HfIrSn (P-62m) was studied in r2SCAN, where its lattice parameter a equals 7.293 Å, its cell length c equals 3.699 Å, its calculated density equals 14.31 g/cc, its mean NN distance equals 2.753 Å and its min. NN distance for Ir equals 2.688 Å.
Within LDA, tetragonal FeAgCu₂ (#119) is found to have a mean atomic volume of 12 Å3/atom.